Simulation summary

SevenNet-l3i5 (machine-learned potential) run on Ca2Ge3O8 [C2/m, no. 12] finished: formation energy from the elements = -2.16 eV atom⁻¹
DFT-PBEsol run on Pt5AgSi [P4/mmm] finished: formation energy from the elements = -0.29 eV atom⁻¹
DFT-PBEsol run on Ti3VC2P2 [P-6m2], P-6m2 order with 20% unlike pairs finished: formation energy from the elements = -1.04 eV atom⁻¹
SG4 run on MgHg2STe2 [P3m1] finished: formation energy from the elements = -0.40 eV atom⁻¹
r2SCAN+D3(BJ) run on VS2 [P63mc, no. 186] finished: formation energy from the elements = -1.06 eV atom⁻¹
r2SCAN+rVV10 run on Fe2La2SiGe3 [Cm, no. 8] (remark: doubtful: it includes the strain energy of another functional's geometry) finished: formation energy from the elements = -0.50 eV atom⁻¹
DFT-r2SCAN run on In3Ag2Ni6Pd [P3m1, no. 156] (remark: doubtful: it includes the strain energy of another functional's geometry) finished: formation energy from the elements = 0.07 eV atom⁻¹
PBEsol+D3 run on GaAgClBr3 [P1, no. 1] (remark: doubtful: it includes the strain energy of another functional's geometry) finished: formation energy from the elements = -0.89 eV atom⁻¹